* cubic BaO3Ti(100) surface in No. 221, BaO-terminated, with TiO2 beneath, from the bulk band edges: HSE06 ionization potential (IP) 3.59 eV
* rhombohedral AuCrS2(01-12) surface in No. 166, S-terminated, with AuCr beneath, from the bulk band edges: HSE06 ionization potential (IP) 6.09 eV
* chalcopyrite AgInSe2 in I-42d, (102) surface, ending in AgInSe2 over AgInSe2, from the bulk band edges: HSE06 ionization potential (IP) 5.97 eV
* MgZn3S4 in P-43m, (100) surface, ending in half a plane of Zn over 2 S, from the bulk band edges: r2SCAN ionization potential (IP) 6.11 eV
* monoclinic NiO11P4(100) surface in No. 14, O-terminated, with P beneath, from the bulk band edges: r2SCAN+U ionization potential (IP) 8.98 eV
* orthorhombic Cu3PSe4(010) surface in No. 31, Cu2Se2-terminated, with PSe beneath, from the bulk band edges: HSE06 ionization potential (IP) 5.28 eV
* tetragonal La2MgO4(001) surface in No. 139, O-terminated, with La beneath, from the bulk band edges: HSE06 ionization potential (IP) 5.45 eV
* Mg3ZnO4 in Cm, (10-1) surface, ending in MgZnO2 over Mg2O2, from the bulk band edges: HSE06 ionization potential (IP) 6.99 eV